When Pt$_8$Ce [I4/mmm] is calculated with DFT (r2SCAN), the net magnetic moment is 0.00 μB per atom. We ran r2SCAN+rVV10 on BiTh$_2$Se [R$\bar{3}$m] and found that its net magnetic moment is 0.00 μB per atom. When Pa2Ni9P [P-6m2] is calculated with DFT (r2SCAN) (remark: the magnetic order is undecided), the net magnetic moment is 0.06 μB per atom. We ran r2SCAN+rVV10 on Ga$_3$BSe$_6$ [P31m] and found that its net magnetic moment is 0.00 μB per atom. We ran DFT (r2SCAN) on TiMn$_2$O$_6$ [P4$_2$/mnm] and found that its net magnetic moment is 0.00 μB per atom. When Sc2In2Zr2N3 [P-3m1] is calculated with DFT (r2SCAN), the net magnetic moment is 0.00 μB per atom. We ran r2SCAN+rVV10 on CsSnI3 [P4/mbm] and found that its net magnetic moment is 0.00 μB per atom. When P4S7 [P21/c] is calculated with r2SCAN+rVV10, the net magnetic moment is 0.00 μB per atom. When AlCoTa [Imma] is calculated with DFT (r2SCAN) (remark: the magnetic order is undecided), the net magnetic moment is 0.46 μB per atom. We ran DFT (r2SCAN) on Al$_5$Ru$_8$Ta$_3$ [P4/mmm] and found that its net magnetic moment is 0.00 μB per atom. We ran DFT (r2SCAN) on Pr4O5 [I4/m] (remark: 4f moments left out) and found that its net magnetic moment is 0.00 μB per atom. We ran hybrid DFT (HSE06) on W$_3$Mg$_4$TeO$_{16}$ [C2] and found that its net magnetic moment is 0.00 μB per atom. When MoBi$_{22}$YAs$_8$Se$_{24}$ [P1] is calculated with r2SCAN+rVV10, the net magnetic moment is 0.05 μB per atom. When HgBa$_3$Na$_2$Po$_2$Te$_2$ [P4/nmm] is calculated with r2SCAN+rVV10, the net magnetic moment is 0.00 μB per atom. When Si$_{24}$O$_{47}$ [P2] is calculated with r2SCAN+rVV10, the net magnetic moment is 0.00 μB per atom. We ran DFT-PBEsol on Ba2Sc5Al3O2 [I4/mmm] and found that its net magnetic moment is 0.00 μB per atom.